First-principles data

[r²SCAN] zincite (ZnO), interstitial Pt (Pt(i)): Pt–O nearest-neighbour bond length for charge +4 = 2.05 Å, Pt–O nearest-neighbour bond length for charge +2 = 2.04 Å
[r²SCAN] monoclinic Ga2O3, interstitial Pt (Pt(i)) (remark: this charge state isn't settled): Pt–O nearest-neighbour bond length for charge +5 = 1.95 Å, Pt–O nearest-neighbour bond length for charge +4 = 1.99 Å, Pt–O nearest-neighbour bond length for charge +2 = 1.98 Å, Pt–O nearest-neighbour bond length for charge 0 = 1.98 Å
[DD-RSH-CAM] anatase TiO2, Pt atom occupying a Ti lattice site (Pt(Ti)): Pt–O nearest-neighbour bond length for charge +4 = 1.91 Å, off-centre displacement of the Pt atom at charge +4 = 0.06 Å, Pt–O nearest-neighbour bond length for charge +3 = 1.90 Å, off-centre displacement of the Pt atom at charge +3 = 0.05 Å, Pt–O nearest-neighbour bond length for charge +2 = 1.91 Å, off-centre displacement of the Pt atom at charge +2 = 0.07 Å
[HSE06] bixbyite In2O3, interstitial Pt (Pt(i)): Pt–O nearest-neighbour bond length for charge +4 = 2.03 Å, Pt–O nearest-neighbour bond length for charge +2 = 1.95 Å